Calculated properties

crystal & system & functional & remark & result \\
\hline
an O vacancy near the interface of Al2O3 on Al0.25Ga0.75N(0001) & 3.2 Å into the amorphous Al2O3 from interface 2, the N face, (000-1), of Al0.25Ga0.75N against Al2O3, at a site bonded to 3 Al & hybrid DFT (HSE06) & one site in one model; includes a wider rearrangement of the stack; not converged with the cell's size; a lower structure may be missing; this method missed its lab check & defect effective U parameter centered on charge state +1 0.61 eV \\
C on Si's site near the interface of SiO2 on 4H-SiC(1-100) & 2.8 Å into the 4H-SiC from interface 1, at a site bonded to 4 C & hybrid DFT (HSE06) & one site in one model; not converged with the cell's size; this method missed its lab check & defect effective U parameter centered on charge state -1 -0.13 eV \\
substitutional N at the O site in amorphous InGaZnO$_4$ quenched at 270 K/ps & O site, original bond lengths 1.88 Å (Ga), 2.08 Å (In), 2.28 Å (Zn), 2.36 Å (In) & hybrid DFT (HSE06) & a learned potential made the glass; not checked against measurements, and a related check on crystals missed; a single hole may be bound too weakly; one site in one model; includes a lasting rearrangement of the glass & correlation energy U including structural relaxation 0.10 eV \\
O vacancy in the vicinity of the a-In$_3$GaZn$_2$O$_8$/a-Al$_2$O$_3$ interface & distance to interface 1 = 1.2 Å, in a-Al$_2$O$_3$, Al coordination number 3 & TASK & one site in one model; not converged with the cell's size; a lower structure may be missing; the same calculation in HSE06 missed its lab check & defect effective U parameter centered on charge state +1 -2.26 eV \\
H_i near the interfaces of HfO$_2$ with a SiO$_2$ interlayer on Si(110) & 0.1 Å into the amorphous SiO2 from interface 3, the second interface of SiO2 with HfO2, bonded to 1 O at charge +1, bonded to 2 Hf at charge -1 & hybrid DFT (HSE06) & one site in one model; this method missed its lab check & defect effective U parameter centered on charge state 0 -2.68 eV \\
near-interfacial O_i defect in an a-Al$_2$O$_3$/a-InGa$_3$Zn$_2$O$_8$ stack & 0.9 Å into the amorphous InGa3Zn2O8 from interface 2, bonded to 1 Al + 1 In + 1 O at charge +2, bonded to 1 Ga + 1 In + 1 Zn at charge -2 & HISS & one site in one model; includes a wider rearrangement of the stack; the defect moves or rebonds away from this site; not converged with the cell's size; its depth differs with its charge; the same calculation in HSE06 missed its lab check & defect effective U parameter centered on charge state 0 1.93 eV; defect effective U parameter centered on charge state -1 -1.54 eV \\
substitutional N on the O site in amorphous In-Zn-O (In:Zn = 5:1) & oxygen site, original nearest neighbors: Zn 2.07 Å, In 2.16 Å, In 2.19 Å, In 2.33 Å & DD-PBE0 & a learned potential made the glass; not checked against measurements, and a related check on crystals missed; a single hole may be bound too weakly; one site in one model; includes a lasting rearrangement of the glass & correlation energy U including structural relaxation -0.85 eV \\
self-trapped holes (a peroxide at charge +2) in amorphous In-Ga-Zn oxide (In:Ga:Zn = 2:1:2) & on atoms within a few Å of an O site at the top of the valence band, originally bonded to In at 2.02 Å, In at 2.08 Å, Zn at 2.14 Å & HISS & a learned potential made the glass; not checked against measurements, and a related check on crystals missed; a single hole may be bound too weakly; one site in one model; includes a lasting rearrangement of the glass & correlation energy U including structural relaxation -1.20 eV \\
substitutional N on the O site in amorphous In-Zn-O (In:Zn = 2:1) & O site, d(O–In) = 2.13, 2.17, 2.18, 2.24 Å in the pristine structure & HSE06 (relaxed in HSE06) & a learned potential made the glass; not checked against measurements, and a related check on crystals missed; one site in one model; the glass itself moved as HSE06 relaxed it & correlation energy U including structural relaxation -0.54 eV \\
an interstitial O2 molecule in amorphous Ga-Zn oxide (Ga:Zn = 2:1) & at a site beside a void where it rests at charge 0 as a triplet O2 molecule, with O bonded to Zn at 2.34 Å, Zn at 2.48 Å, and O bonded to Zn at 2.37 Å & HISS & a learned potential made the glass; not checked against measurements, and a related check on crystals missed; one site in one model; includes a lasting rearrangement of the glass & correlation energy U including structural relaxation 0.96 eV \\
an O vacancy near the interface of Si4O5N2 on Si(001) & 3.4 Å into the amorphous Si4O5N2 from interface 2, at a site bonded to 2 Si & TASK & one site in one model; the same calculation in HSE06 missed its lab check & defect effective U parameter centered on charge state +1 -1.23 eV \\
+2 charge state of a peroxide created by self-trapping of holes in a-In-Ga-O (In-to-Ga ratio of 1 to 5) & on atoms within a few Å of an O site at the VBM, initially bonded to Ga (1.86 Å), In (2.03 Å) and In (2.13 Å) & HSE06 (relaxed in HSE06) & a learned potential made the glass; not checked against measurements, and a related check on crystals missed; one site in one model & correlation energy U including structural relaxation -0.69 eV \\